First-principles data

DFT-PBE run on osmium phosphide OsP2 in Pnnm, lattice parameters set to OsAs2 values finished: lowest q = 0 optical phonon frequency ν_opt (minus sign if imaginary) = 108.1 cm-1
GW (G0W0 from PBE) run on ScAlN2 in C2/m finished: computed band gap = 1.95 eV
MACE-MPA-0 (machine-learned potential) run on lanthanum titanium bismuth oxide La2TiBiO6 in P4/mmm finished: average volume per atom = 15.0 A^3/atom
PET-MAD-S 1.6 (machine-learned potential) run on gallium aluminum oxide GaAlO3 in R3c, (0001)-plane biaxial strain: -1% finished: average volume per atom = 8.9 A^3/atom